First-principles data

r²SCAN+rVV10 predicts that CuC₂N₂S₂ (C2/m, No. 12) has a D_calc of 2.599 g/cm^3, a mean NN distance of 1.399 Å, a lattice parameter along the a axis of 10.33 Å, a b lattice parameter of 3.799 Å, a c-axis length of 5.975 Å and a cell angle beta (conventional cell) of 101.7 degrees. When CuC2N2S2 (P-1) is measured, the density is 2.356 g/cm³.